Simulation summary

Calculations on R-3m Bi(01-15) on F-43m CdS(100) with r2SCAN+rVV10 with HSE06 band edges (remark: this method failed a lab check: a barrier's change between two metals on one substrate) yield a barrier height Φ_Bn of 0.50 eV and a barrier height Φ_Bp of 1.61 eV.
With r2SCAN+rVV10 with HSE06 band edges, we obtain for Immm Nb3B4(101) on Ia-3 Lu2O3(110) (remark: this method failed a lab check: a barrier's change between two metals on one substrate) a barrier height Φ_Bn of 1.94 eV and a barrier height Φ_Bp of 3.77 eV.
With r2SCAN with HSE06 band edges, we obtain for VIr deposited on 3C-SiC (110) (remark: this method failed its lab check) a barrier height Φ_Bn of 0.61 eV and a barrier height Φ_Bp of 1.61 eV.
Calculations on Hf2Si deposited on Si (111), with interfacial Sr with r2SCAN with HSE06 band edges (remark: this method failed its lab check) yield a barrier height Φ_Bn of 0.49 eV and a barrier height Φ_Bp of 0.62 eV.
Calculations on cubic Yb (111) on trigonal Ge2Sb2Te5 (0001) with r2SCAN+rVV10 with HSE06 band edges (remark: this method failed a lab check: a barrier's change between two metals on one substrate) yield a barrier height Φ_Bn of -0.26 eV and a barrier height Φ_Bp of 0.59 eV.
Calculations on kagome CoSn (0001) on tetragonal SmSF (001) with r2SCAN+rVV10 with HSE06 band edges (remark: this method failed a lab check: a barrier's change between two metals on one substrate; 4f levels left out) yield a barrier height Φ_Bn of -0.06 eV and a barrier height Φ_Bp of 2.10 eV.
Calculations on RhO2 on Si(001) with r2SCAN with HSE06 band edges (remark: this method failed its lab check) yield a barrier height Φ_Bn of 0.62 eV and a barrier height Φ_Bp of 0.50 eV.
With r2SCAN with HSE06 band edges, we obtain for Ni2B deposited on diamond (100) (remark: this method failed its lab check) a barrier height Φ_Bn of 4.59 eV and a barrier height Φ_Bp of 0.70 eV.